Calculated properties

formula, symmetry, system, functional, displacement of Sc from the lattice site [Å]
4H-CSi, P63mc, "Sc_C, 4H polytype, hexagonal (h) C site, charge +3, 2 unpaired electrons, Sc relaxed off the site, like an interstitial beside a vacancy", r2SCAN meta-GGA, 1.52